Calculated properties

Q: What does HSE06 give for Ag in an interstitial position (Ag_i) in c-BN (remark: a lower state may be missing; not converged with the cell's size; less sure for a partly filled d or f shell; the host's gap may be too narrow; the guest may have taken a host atom's site; this method missed its lab check)?
A: The (2+/+) charge transition level above the VBM is 0.90 eV, the (2+/+) charge transition level below the CBM is 4.89 eV, the (+/-) charge transition level above the VBM is 2.93 eV and the (+/-) charge transition level below the CBM is 2.86 eV.

Q: What does r²SCAN with HSE06 band edges give for an As atom occupying an O lattice site (AsO) in rutile SnO2 [P4_2/mnm] (remark: an unsure finite-size correction; the host's gap may be too narrow; this method missed its lab check)?
A: The (5+/3+) charge transition level above the VBM is 1.87 eV.

Task: estimate the DD-RSH-CAM result for an Ir atom occupying an Al lattice site (IrAl) in tetragonal ordered Ga0.5Al0.5Sb [P-4m2] (an ordered alloy) (remark: spin-orbit coupling matters here, and is left out; less sure for a partly filled d or f shell; a lower state may be missing).
Answer: (+/0) charge transition level above the VBM 0.32 eV, (+/0) charge transition level below the CBM 0.84 eV, (0/-) charge transition level above the VBM 0.75 eV and (0/-) charge transition level below the CBM 0.41 eV

Q: What does r²SCAN+rVV10 with HSE06 band edges give for a Ta atom occupying a Mg lattice site (TaMg) in cubic ordered Mg0.75Cd0.25Te [P-43m] (an ordered alloy) (remark: spin-orbit coupling matters here, and is left out; less sure for a partly filled d or f shell; the host's gap may be too narrow)?
A: The (2+/+) charge transition level above the VBM is 0.74 eV, the (2+/+) charge transition level below the CBM is 2.01 eV, the (+/0) charge transition level above the VBM is 2.24 eV, the (+/0) charge transition level below the CBM is 0.51 eV, the (0/-) charge transition level above the VBM is 2.57 eV and the (0/-) charge transition level below the CBM is 0.19 eV.